DFT results

formula & space group & case & functional & remark & ⁹¹Zr Fermi contact term A$_{iso}$ [MHz] \\
\hline
HfZrO$_{4}$ (HZO) & No. 7 & Ta incorporated on the Hf sublattice paired with Si incorporated on the Hf sublattice, polar orthorhombic phase, Hf and Zr in alternate (001) planes, charge 0, spin 1/2, about C1 symmetry, nucleus: Zr with 7 O at 2.06 to 2.26 Å, 3.35 Å from the atom with the most spin & r2SCAN on HSE06 geometries & hardly checked against measurements for such a metal; this charge is never the stable one; the isotropic part is numerically unsure by about 3 MHz; the isotropic part lacks core polarization; in a test radical the isotropic part was over 25% off the all-electron value & -4.45 \\
monoclinic zirconium dioxide & No. 14 & Si incorporated on the Zr sublattice paired with Ca incorporated on the Zr sublattice, charge -1, spin 1/2, about C1 symmetry, nucleus: Zr with 7 O at 2.07 to 2.28 Å, 2.18 Å from the atom with the most spin & PBEsol on HSE06 geometries & this charge is never the stable one; the isotropic part is numerically unsure by about 3 MHz; the isotropic part lacks core polarization & 4.91 \\